Computed values

Formula & Symmetry & Functional & Result \\
\hline
K$_2$Be$_2$O$_3$ & P2$_1$/c & DFT-HSE06 & calculated least direct gap 5.30 eV; calculated band gap with spin-orbit coupling 5.10 eV \\
NaAlGe$_2$O$_6$ & C2/c & DFT-HSE06 & calculated least direct gap 5.52 eV; calculated band gap with spin-orbit coupling 5.49 eV \\
Ni7AlGe2 & I4/mmm & DFT-r2SCAN & mean Bader charge (Ni) -0.31 e; mean Bader charge (Al) 1.98 e; mean Bader charge (Ge) 0.09 e \\
CoNiP & P4/nmm & DFT-r2SCAN & mean Bader charge (Co) 0.33 e; mean Bader charge (Ni) 0.10 e; mean Bader charge (P) -0.43 e \\
Li$_2$MnUCl$_8$ & P2/m & r²SCAN+U+rVV10 & electron density of states mass 11 m_e; effective density of conduction states at 300 K 8.6e+20 per cm³; distance to the next conduction band of its spin 0.04 eV; hole mass 31 m_e; hole density of states mass 11 m_e; effective density of valence states at 300 K 8.5e+20 per cm³ \\
MoCo$_3$Al$_2$ & P4/mmm & DFT-r2SCAN & net moment 0.00 μB/atom \\
Co$_4$RhIr & Immm & DFT-r2SCAN & calculated band gap with spin-orbit coupling 0.00 eV \\
LiAc$_3$Cr$_2$O$_9$ & C2 & r²SCAN+U & elastic constant (C44) 86.8 GPa; elastic constant (C55) 84.1 GPa; elastic constant (C66) 99.5 GPa; elastic constant (C15) -10.2 GPa; elastic constant (C25) 10.9 GPa; elastic constant (C35) -2.2 GPa \\
KPuTe4 & P4/nbm & r²SCAN+rVV10 shifted to the HSE06 gap & calculated onset above band gap 0.07 eV; onset of direct absorption at 10 per μm 1.83 eV; direct absorption at 589 nm 17 per μm; efficiency of an ideal solar cell 0.5 μm thick by direct absorption 31.1 % \\
Na$_2$USnTe$_4$ & P2/m & r²SCAN+rVV10 & mean electron mass 4.20 m_e \\
Sc$_6$RhCu$_2$ & Immm & DFT-r2SCAN & absorption of a small sphere in water (400 to 700 nm) 20 μm²/μm³; absorption of a small sphere in water (700 to 1350 nm) 5.1 μm²/μm³ \\
SrCuAs2 & Cmcm & DFT-r2SCAN & elastic constant (C11) 99.3 GPa; elastic constant (C12) 43.1 GPa; elastic constant (C13) 56.7 GPa; elastic constant (C22) 137 GPa; elastic constant (C23) 37.6 GPa; elastic constant (C33) 115 GPa \\
SrSO$_3$ & P2$_1$/m & DFT-r2SCAN & bulk over shear modulus 1.78; longitudinal sound speed 5.34 km/s; transverse sound speed 3.03 km/s; mean sound speed 3.37 km/s; Debye temperature 415 K; minimum lattice thermal conductivity 1.1 W/(m K) \\
La$_2$Cu$_4$AgGe$_3$ & P-4m2 & DFT-r2SCAN & colour CIELAB (L*) 75; colour CIELAB (a*) 2; colour CIELAB (b*) 1; colour CIELAB (C*) 2 \\
YBO3 & Cmcm & DFT-r2SCAN & electron density of states mass 4.1 m_e; effective density of conduction states at 300 K 2.1e+20 per cm³; distance to the next conduction band 0.10 eV; hole mass 2.4 m_e; hole density of states mass 5.7 m_e; effective density of valence states at 300 K 3.4e+20 per cm³ \\
V$_2$Rh$_6$Pt & C2/m & DFT-r2SCAN & volume 13.7 Å³/atom \\